AlInP2 (P-4m2, no. 115) was studied in r2SCAN, where its bulk modulus B_0 equals 79 GPa.

Sn2AsBr (Amm2) (+1.5% uniaxial strain along [100]) was studied in rev-vdW-DF2, where its d_max from As to its first coordination shell equals 2.637 Å and its strain averaged over the two transverse directions equals -0.445 %.

Within r2SCAN, HfSe8Zr3 (C2/m, no. 12) (+2.4% [100] uniaxial strain) is found to have a unit-cell edge length a of 16.66 Å, a unit cell dimension b of 3.839 Å, a unit-cell edge length c of 12.27 Å, a ρ of 5.661 g cm⁻³, a mean distance to the closest neighbouring atom of 2.680 Å and a minimum distance from Zr to its nearest neighbors of 2.669 Å.

Within PBEsol, Al4IrNiPt2 (Pmm2, no. 25) is found to have a unit-cell edge length a of 2.961 Å, a unit cell dimension b of 4.270 Å, a unit-cell edge length c of 8.547 Å, a ρ of 11.51 g cm⁻³ and a mean distance to the closest neighbouring atom of 2.549 Å.

GeSiO4 (Cc) (+0.8% biaxial strain in the (001) plane) was studied in PBE0@PBE, where its calculated minimum direct band gap equals 6.794 eV.

AlFeLa2O6 (R-3, no. 148) (under biaxial strain of +0.75% in the (0001) plane) was studied in PBE (remark: not the ground state), where its perpendicular strain ε_⊥ along the (0001) normal equals -0.466 %.

Ba2NbO6Sc (P4/mmm, no. 123) (under biaxial strain of +4.5% in the (001) plane, other dimensions fixed) was studied in PBEsol (remark: doubtful), where its hole effective mass (harmonic mean over directions) equals 1.614 m_e.

AlAs4BGa2 (P3m1, no. 156) (under uniaxial strain of -4.5% in the [1-100] direction, other dimensions fixed) was studied in PBEsol, where its mean distance to the closest neighbouring atom equals 2.267 Å, its minimum distance from Ga to its nearest neighbors equals 2.352 Å and its d_max from Ga to its first coordination shell equals 2.430 Å.